Si (100) covered by CoSi, with segregated Pt by r2SCAN with HSE06 band edges (remark: this method failed its lab check) -> electron Schottky barrier 0.77 eV, hole Schottky barrier 0.35 eV
Cmcm TaB (010) contact on F-43m GaN (100) by r2SCAN+rVV10 with HSE06 band edges (remark: this method failed a lab check: a barrier's change between two metals on one substrate) -> electron Schottky barrier 1.17 eV, hole Schottky barrier 1.83 eV
Pmmn Cu3Sn (001) contact on Pnma BaCO3 (100) by r2SCAN+rVV10 with HSE06 band edges (remark: this method failed a lab check: a barrier's change between two metals on one substrate) -> electron Schottky barrier 3.01 eV, hole Schottky barrier 3.26 eV
Pm-3m MgPd (110) contact on Pa-3 PtP2 (110) by r2SCAN+rVV10 with HSE06 band edges (remark: this method failed a lab check: a barrier's change between two metals on one substrate) -> electron Schottky barrier 1.02 eV, hole Schottky barrier 0.74 eV
Ir(001) on LaGaO3(120) (orthorhombic perovskite structure) by r2SCAN+rVV10 with HSE06 band edges (remark: the interface didn't stay intact) -> electron Schottky barrier 2.67 eV
6H-SiC (000-1) covered by Er by r2SCAN with HSE06 band edges (remark: this method failed its lab check; 4f levels left out) -> electron Schottky barrier 1.93 eV, hole Schottky barrier 0.98 eV; vs experiment: Er on SiC (6H): Schottky barrier for electrons = 1.2 eV (single crystal, (0001) face, 298 K, n-type, Si-face, XPS)
IrSi on Si(110), with segregated C by r2SCAN with HSE06 band edges (remark: this method failed its lab check) -> electron Schottky barrier 0.65 eV, hole Schottky barrier 0.47 eV
Ge (110) covered by MoRh3 by r2SCAN with HSE06 band edges (remark: this method failed its lab check) -> electron Schottky barrier 0.70 eV, hole Schottky barrier -0.04 eV